Computed values

TlNb(AsO4)2 (P-3m1) | DFT-r2SCAN | main component Vzz of the EFG tensor at Tl: 5.82 ×10²¹ V/m² | asymmetry parameter of the electric field gradient at Tl: 0.00 | main component Vzz of the EFG tensor at Nb: 0.94 ×10²¹ V/m² | asymmetry parameter of the electric field gradient at Nb: 0.00 | Nb NQCC (absolute value): 7.31 MHz | maximum niobium nuclear quadrupole resonance (NQR) frequency: 1.22 MHz
Ba3Mg2Ag7 (R-3m) | DFT-r2SCAN | maximum ρλ over the transport axes: 26.7 ×10⁻¹⁶ Ω m²
RbK2InBr4 (P2/m) | r2SCAN+rVV10 shifted to the HSE06 gap | photon energy at which the direct absorption coefficient reaches 1 μm⁻¹: 4.02 eV | calculated absorption onset relative to the band gap: 0.08 eV | photon energy at which the direct absorption coefficient reaches 10 μm⁻¹: 4.42 eV | α_dir(589 nm): 0.00 per μm | η_max of an ideal 0.5 μm thick solar cell (direct transitions only): 0.0 %
MgIn6Sn2 (P-3m1) | DFT-r2SCAN | ε′(633 nm): -42 | imaginary dielectric function ε2(633 nm): 23
InSiTe3 (C2/m) | r2SCAN+rVV10 | valence-band hole effective mass at an angle of 3° to a: 0.41 m₀ | mh* (∥ b): 0.45 m₀ | hole effective mass at 3 degrees from the direction perpendicular to the ab plane: 1.9 m₀
Li5CoCl8 (Cmmm) | DFT-HSE06 | calculated direct band gap: 3.78 eV | calculated band gap with SOC: 3.62 eV
IrGa5 (I4/mcm) | DFT-r2SCAN | shortest Ir–Ga bond length: 2.39 Å
ZnHfN2 (R-3m) | r2SCAN+SOC | spin-splitting energy ΔE (VB): 0.00 meV | α (VB spin splitting): 0.00 eV Å | conduction-band spin splitting: 0.00 meV | spin-splitting coefficient α for conduction electrons: 0.00 eV Å
YGaF6 (C2/m) | r2SCAN+rVV10 | shortest Ga–F bond length: 1.86 Å | shortest Y–F bond length: 2.15 Å
Li2PdTeO6 (Pnn2) | r2SCAN shifted to the HSE06 gap | photon energy at which the direct absorption coefficient reaches 1 μm⁻¹: 3.37 eV | calculated absorption onset relative to the band gap: 0.19 eV | photon energy at which the direct absorption coefficient reaches 10 μm⁻¹: 3.48 eV | α_dir(589 nm): 0.00 per μm | η_max of an ideal 0.5 μm thick solar cell (direct transitions only): 2.0 %
Hf5Ge3P (P6_3/mcm) | DFT-r2SCAN | ε′(633 nm): 6.3 | imaginary dielectric function ε2(633 nm): 20
Dy4Ir7Ge6 (Im-3m) | DFT-r2SCAN | bare Drude plasma energy: 2.51 eV | lowest plasmon energy: 17.66 eV | solar energy absorption of an opaque layer: 53 % | luminous transmittance of a 10 nm thick film: 17 % | ⟨ε2^inter⟩ (800–2500 nm): 12
LaPt2Zn5 (Immm) | DFT-r2SCAN | shortest Pt–Zn bond length: 2.50 Å | shortest La–Pt bond length: 3.11 Å
Sr3Mg7Pd4 (C2/m) | DFT-r2SCAN | formation energy per atom: -0.45 eV per atom
LaNiRhSbAs (P4/nmm) | DFT-r2SCAN | compression modulus: 118 GPa
NaAtO3 (Pnma) | DFT-r2SCAN | bandgap (r2SCAN, SOC not included): 3.85 eV
Sr3IrO6 (R-3) | DFT-HSE06 | calculated band-gap energy: 2.15 eV
Li3InBr6 (C2/c) | r2SCAN+rVV10 | formation energy per atom: -1.44 eV per atom
Na2CuAsS4 (I-4) | r2SCAN+SOC | spin-splitting energy ΔE (VB): 0.00 meV | conduction-band spin splitting: 0.00 meV
BaNi2P2 (Fddd) | DFT-r2SCAN | Ba 5d PDOS at EF (states/eV/Ba atom): 0.30 | Ni 3d PDOS at EF (states/eV/Ni atom): 0.73 | P 3p PDOS at EF (states/eV/P atom): 0.51
indium oxybromide (Pmmn) | r2SCAN+rVV10 | hole effective mass along [100]: 0.59 m₀ | mh* (∥ b): 1.6 m₀ | c-axis hole effective mass: 5.0 m₀
Y2Cu2Zn15 (R-3m) | DFT-r2SCAN | optical reflectivity R at 450 nm: 60 % | optical reflectivity R at 550 nm: 51 % | optical reflectivity R at 633 nm: 55 % | optical reflectivity R at 650 nm: 57 %
PbIBr (Pnma) | r2SCAN+rVV10 | c-axis hole effective mass: 0.59 m₀ | mh* (∥ b): 0.79 m₀ | hole effective mass along [100]: 0.99 m₀
Ca11SnSb9 (Iba2), 119Sn Mössbauer effect | r2SCAN+rVV10 | isomer shift at Sn nuclei (CaSnO3 or SnO2 standard): 2.52 mm/s | Mössbauer quadrupole splitting of tin: -0.62 mm/s | main component Vzz of the EFG tensor at Sn: 7.14 ×10²¹ V/m² | asymmetry parameter of the electric field gradient at Sn: 0.55
CaLa4Bi5 (Immm) | r2SCAN+rVV10 | occupied Bi 6p band center relative to the Fermi level: -1.21 eV
LiRa4Bi3O12 (Im-3m) | r2SCAN shifted to the HSE06 gap | n∞: 2.18 | high-frequency dielectric constant ε∞: 4.74 | real part of the complex refractive index at 589 nm: 2.50 | photon energy at which the direct absorption coefficient reaches 1 μm⁻¹: 2.11 eV | calculated absorption onset relative to the band gap: 0.31 eV | photon energy at which the direct absorption coefficient reaches 10 μm⁻¹: 3.05 eV
Rb4KTl3Br8 (R-3m) | r2SCAN+rVV10 | ⟨q_Bader⟩(Rb): 0.83 e | ⟨q_Bader⟩(K): 0.84 e | ⟨q_Bader⟩(Tl): 0.67 e | ⟨q_Bader⟩(Br): -0.77 e
La2Ni3Si (Fmmm) | DFT-r2SCAN | hyperbolic bandwidth: 0.00 eV | ⟨ε2^inter⟩ (800–2500 nm): 48
Sc2Ni3Ga9 (C2/c) | DFT-r2SCAN | formation energy per atom: -0.47 eV per atom
barium carbonate (R3m) | DFT-HSE06 | calculated direct band gap: 6.60 eV | calculated band gap with SOC: 6.42 eV
FeAlF6 (P-31c) | DFT-HSE06 | largest sphere-integrated Fe moment magnitude: 4.16 μB
MgZn2TeO6 (C2/c) | DFT-r2SCAN | ⟨q_Bader⟩(Mg): 1.76 e | ⟨q_Bader⟩(Zn): 1.36 e | ⟨q_Bader⟩(Te): 3.44 e | ⟨q_Bader⟩(O): -1.32 e